DFT results

- interstitial C at the asymmetric 53° grain boundary (12 -10 -2 3)/(-4 -6 10 13) in hcp Ru, site ranked 2 of 123 from the most stable by a learned potential, 0.77 solute atoms per nm²: PBEsol (remark: not checked against measurements) solute energy relative to that at its most favourable site in bulk Ru (negative values indicate a segregation tendency) -1.54 eV